Simulation summary

At the PBEsol level, a neutral O vacancy (next to 2 Ta) in Ba3CoTa2O9 (P-3m1) (30-atom cell) shows an average outward displacement of the defect's nearest neighbors of 0.091 Å and a displacement d_max of the most displaced host atom of 0.107 Å.
According to HSE06, the neutral H_i defect in Ag3In7Sn2 intermetallic (P3m1) (36 atoms per supercell, pure elements as reference) (remark: doubtful: it includes the strain energy of another functional's geometry) has an E_f of 0.94 eV.
According to PBEsol+DMFT, the Al_Ni defect in hafnium nickel phosphide (HfNiP) (P-6m2) (1/12 substitution) has a long-time d-shell moment in the paramagnet (maximum over sites) of 0.037 μB and a max. d-shell μ_inst of 0.983 μB.
According to r²SCAN, Fe substituting for Ru in BaRuO3 (P63mc) (25% Fe) has a cell parameter a of 5.739 Å and a cell length c of 4.979 Å.
At the PBEsol level, the Ge_Bi defect in K2AuBi intermetallic (Cmcm) (1/8 substitution) shows a total spin magnetic moment of the cell of 1 μB and a max. atomic spin moment ms of 0.183 μB.
At the r²SCAN+D3(BJ) level, a free-standing 2D crystal of In7GaSe5S3 (Pm) (2L) shows a hole eff. mass (directional harmonic avg.) of 3.693 m_e.
According to r²SCAN, the neutral Va_V defect in TaV2W3 intermetallic (P4/mmm) (24-site supercell) has a DOS within ~0.4 eV of EF of 0.831 states/eV per atom.
According to HISS, a (100)-oriented surface of SrPdZnGa2 intermetallic (I-4m2) (d_slab = 6.6 Å) has a theoretical bandgap of 0.00 eV.
According to PET-MAD-S 1.6 (machine-learned potential), chalcopyrite cadmium tin phosphide (I-42d) has a Hill-averaged shear modulus GH of 26.21 GPa, a modulus of elasticity (Hill average) of 68.82 GPa, a second-order elastic constant C11 of 83.21 GPa, a second-order elastic constant C12 of 50.83 GPa, a second-order elastic constant C13 of 50.82 GPa and a second-order elastic constant C33 of 80.22 GPa.
At the PBEsol+DMFT level, the B_C defect (site 1 of 2) in β-diniobium carbide (16.7% B-doped) shows a long-time d-shell moment in the paramagnet (maximum over sites) of 0.045 μB and a max. d-shell μ_inst of 1.696 μB.
At the SOGGA level, a (110)-oriented surface of nickel tantalum oxide (NiTaO4) (I41md) (d_slab = 11.6 Å) shows a total magnetic moment per atom of 0.17 μ_B/atom.
At the HSE06 level, cadmium mercury telluride (CdHg5Te6) (P3m1) shows a theoretical highest occupied to lowest unoccupied eigenvalue gap of 0.074 eV.